- reaction Cu(hfac)2(g) + 7 N2O(g) → Cu(s) + 5/2 CF4(g) + 7/2 CO2(g) + 4 CO(g) + 7 N2(g) + 2 HF(g), hfac: hexafluoroacetylacetonate: optB88-vdW//rev-vdW-DF2 (remark: this method missed its lab check, putting depositions too far uphill) electronic contribution to the reaction energy -15.95 eV, reaction free energy at 200 °C with each gas at 1 bar -24.80 eV, reaction free energy at 300 °C with each gas at 1 bar -26.47 eV, reaction free energy at 400 °C with each gas at 1 bar -28.15 eV
- reaction 2 CoSi2(s) + CoH(PF3)4(g) → 2 CoP2(s) + CoSi(s) + 3 SiF4(g) + 1/2 H2(g): RPBE//rev-vdW-DF2 (remark: this method missed its lab check, putting depositions too far uphill) electronic contribution to the reaction energy -9.32 eV, reaction free energy at 200 °C with each gas at 1 bar -10.87 eV, reaction free energy at 300 °C with each gas at 1 bar -11.16 eV, reaction free energy at 400 °C with each gas at 1 bar -11.44 eV